First-principles data

| Formula | Case | Method | Remark | log10 of the equilibrium site occupancy (fraction of sites) by the intact molecule at 400 °C, neglecting reactions |
|---|---|---|---|---|
| amorphous SiO2 with 4.1 OH per nm² | MoO2Cl2 adsorbed on a full inhibitor layer of butyltrihydroxysilane (bound by Si(nBu)(OH)3 + H* → SiC4H11O2* + H2O; 2.8 per nm²), less one molecule per cell,, 1.45 nm² cell, gas at 10 Pa | transition-state theory on optB88-vdW//r²SCAN+rVV10 | not checked against measurements; one patch of a glass that a learned potential made; the slab has a lower form; with estimated vibrations | -6.4 |